Computed values

We ran PBE on Fe2CoCu [No. 10] and found that its mean distance from the Cu site to its 12 nearest neighbours is 2.540 Å.